compound & symmetry & case & observed & functional & remark & result \\
\hline
purple plague (Al$_2$Au) & - & - & - & DFT (PBEsol) & - & DOS within ~0.2 eV of E$_F$ 0.300 states/eV per atom; mean Fermi velocity ⟨v$_F$⟩ 11.03 10⁵ m/s \\
fcc Fe & - & - & ordered moment = 0.7 μB (fcc, for Fe, metastable fcc phase) & DFT (PBEsol) & not the ground state & DOS within ~0.2 eV of E$_F$ 1.637 states/eV per atom; mean Fermi velocity ⟨v$_F$⟩ 3.701 10⁵ m/s; highest spin moment of any atom 0.000 μ_B \\
NbN & P6$_3$mc & - & - & AM05 & - & DOS within ~0.2 eV of E$_F$ 0.294 states/eV per atom; mean Fermi velocity ⟨v$_F$⟩ 3.243 10⁵ m/s \\
Pt3SSe5 & P3m1 & -1% uniaxial strain along [11-20] & - & rev-vdW-DF2 & - & DOS within ~0.2 eV of E$_F$ 0.159 states/eV per atom; total energy per atom referenced to zero strain 0.717 meV per atom; uniaxial stress σ (positive in tension) -1.194 GPa \\
GeBiSbSe$_4$ & R3m & - & - & PBE+D3(BJ) & - & DOS within ~0.2 eV of E$_F$ 0.391 states/eV per atom \\
Al$_4$CuRh & I422 & +2% axial strain in the [110] direction & - & AM05 & - & DOS within ~0.2 eV of E$_F$ 0.376 states/eV per atom; total energy per atom referenced to zero strain 2.498 meV per atom; uniaxial stress σ (positive in tension) 2.862 GPa \\
W4Mo & C2/m & +2.4% biaxial strain in the (100) plane, other dimensions held & - & DFT (PBE) & - & DOS within ~0.2 eV of E$_F$ 0.498 states/eV per atom; total energy per atom referenced to zero strain 37.30 meV per atom; mean in-plane normal stress in the tension-positive convention 14.72 GPa \\
Cu3Au-type Ir$_3$V & - & in the unit cell of TaIr$_3$ & - & DFT-LDA & - & DOS within ~0.2 eV of E$_F$ 0.614 states/eV per atom; mean Fermi velocity ⟨v$_F$⟩ 4.410 10⁵ m/s \\
Mn$_2$OSe & R$\bar{3}$m & under 15 GPa pressure & - & DFT (PBEsol) & - & DOS within ~0.2 eV of E$_F$ 0.526 states/eV per atom; mean Fermi velocity ⟨v$_F$⟩ 3.416 10⁵ m/s; electron spin polarization in an energy window around E$_F$ -28.49 %; highest spin moment of any atom 3.153 μ_B \\
PtIr & R$\bar{3}$m & (10$\bar{1}$0) biaxial strain, ε = +3% & - & DFT (PBEsol) & - & DOS within ~0.2 eV of E$_F$ 1.436 states/eV per atom; mean Fermi velocity ⟨v$_F$⟩ 4.487 10⁵ m/s; total energy per atom referenced to zero strain 40.39 meV per atom; mean in-plane normal stress in the tension-positive convention 14.00 GPa \\
CdGe$_2$SiTe$_5$ & P3m1 & (0001) biaxial strain, ε = -0.8% & - & rev-vdW-DF2 & - & DOS within ~0.2 eV of E$_F$ 0.581 states/eV per atom; mean in-plane normal stress in the tension-positive convention -0.262 GPa \\
Pd$_2$TiZrSi$_4$ & Pm & - & - & DFT-LDA & - & DOS within ~0.2 eV of E$_F$ 0.314 states/eV per atom \\
Ga$_2$Se$_2$Te & R3m & - & - & r²SCAN+D4 & - & DOS within ~0.2 eV of E$_F$ 0.266 states/eV per atom \\
Pt$_3$CoFe$_4$ & I4/mmm & (001) biaxial strain, ε = +2.4% & - & DFT-LDA & - & DOS within ~0.2 eV of E$_F$ 0.946 states/eV per atom; electron spin polarization in an energy window around E$_F$ -54.26 %; highest spin moment of any atom 2.807 μ_B \\
B2 CoFe & Pm-3m & - & ordered moment = 3.05 μB (ordered CsCl type, for Fe, approximate) & DFT (PBEsol) & - & DOS within ~0.2 eV of E$_F$ 0.752 states/eV per atom; electron spin polarization in an energy window around E$_F$ -64.63 %; highest spin moment of any atom 2.684 μ_B \\
Co2AlNi & Pmmm & - & - & DFT (PBEsol) & - & DOS within ~0.2 eV of E$_F$ 1.296 states/eV per atom; mean Fermi velocity ⟨v$_F$⟩ 1.979 10⁵ m/s; electron spin polarization in an energy window around E$_F$ -70.58 %; highest spin moment of any atom 1.133 μ_B \\
Pt$_6$FeMn & P4/mmm & - & - & optB86b-vdW & - & DOS within ~0.2 eV of E$_F$ 0.886 states/eV per atom; electron spin polarization in an energy window around E$_F$ -2.70 %; highest spin moment of any atom 3.736 μ_B \\
ScB$_3$N$_4$ & Imm2 & in the unit cell of AlB$_3$N$_4$ & - & PBE+D3(BJ) & - & DOS within ~0.2 eV of E$_F$ 0.133 states/eV per atom \\
GaAuTe$_2$ & C2/m & - & - & DFT (PBE) & - & DOS within ~0.2 eV of E$_F$ 0.520 states/eV per atom; mean Fermi velocity ⟨v$_F$⟩ 7.973 10⁵ m/s \\
Cu$_6$PtRh & P$\bar{6}$m2 & (10$\bar{1}$0) biaxial strain, ε = -1% & - & DFT (PBEsol) & - & DOS within ~0.2 eV of E$_F$ 0.569 states/eV per atom \\
Ti$_2$Te$_3$S & - & sheet, isotropic in-plane strain of +3% & - & DFT (PBE) & doubtful & DOS within ~0.2 eV of E$_F$ 0.488 states/eV per atom \\
orthorhombic NiGe & Pnma & -2.25% axial strain in the [100] direction & - & DFT (PBEsol) & - & DOS within ~0.2 eV of E$_F$ 0.304 states/eV per atom; total energy per atom referenced to zero strain 3.434 meV per atom; uniaxial stress σ (positive in tension) -3.261 GPa \\
AuCu3Sn4 & P2/m & at 1.5 GPa & - & SCAN & - & DOS within ~0.2 eV of E$_F$ 0.316 states/eV per atom \\
NbBiBa$_2$O$_6$ & P4/mmm & under 2.5 GPa pressure & - & DFT-LDA & - & DOS within ~0.2 eV of E$_F$ 0.135 states/eV per atom \\
1T-TaSe$_2$ & P$\bar{3}$m1 & (0001) biaxial strain, ε = -3% & - & PBE+D3(BJ) & - & DOS within ~0.2 eV of E$_F$ 0.448 states/eV per atom; mean Fermi velocity ⟨v$_F$⟩ 6.437 10⁵ m/s; total energy per atom referenced to zero strain 21.87 meV per atom; mean in-plane normal stress in the tension-positive convention -5.725 GPa \\
Ge$_3$Si$_2$C & Imm2 & +3% axial strain in the [001] direction & - & DFT-LDA & - & DOS within ~0.2 eV of E$_F$ 0.080 states/eV per atom; total energy per atom referenced to zero strain 6.321 meV per atom; uniaxial stress σ (positive in tension) 3.965 GPa \\
GaAs & P6$_3$/mmc & - & - & DFT (PBE) & - & DOS within ~0.2 eV of E$_F$ 0.416 states/eV per atom \\
MoGeSi & I4mm & (110) biaxial strain, ε = -2.4% & - & r²SCAN+rVV10 & doubtful & DOS within ~0.2 eV of E$_F$ 0.074 states/eV per atom \\
In$_2$Ni$_3$S$_2$ & R$\bar{3}$m & - & - & DFT (PBEsol) & - & DOS within ~0.2 eV of E$_F$ 0.504 states/eV per atom \\
WMoP2Br2 & P-6m2, hexagonal & cell parameters taken from WMoP2I2 & - & PBE+D3(BJ) & - & DOS within ~0.2 eV of E$_F$ 1.065 states/eV per atom; electron spin polarization in an energy window around E$_F$ 5.39 %; highest spin moment of any atom 0.476 μ_B \\
B2 LuMg & Pm$\bar{3}$m & - & - & r2SCAN meta-GGA & - & DOS within ~0.2 eV of E$_F$ 0.940 states/eV per atom; mean Fermi velocity ⟨v$_F$⟩ 4.616 10⁵ m/s \\
FeMn & Pm$\bar{3}$m & uniaxially strained by +3% along [111], zero transverse strain & - & DFT-LDA & - & DOS within ~0.2 eV of E$_F$ 1.208 states/eV per atom; mean Fermi velocity ⟨v$_F$⟩ 2.958 10⁵ m/s; electron spin polarization in an energy window around E$_F$ 49.37 %; highest spin moment of any atom 1.672 μ_B \\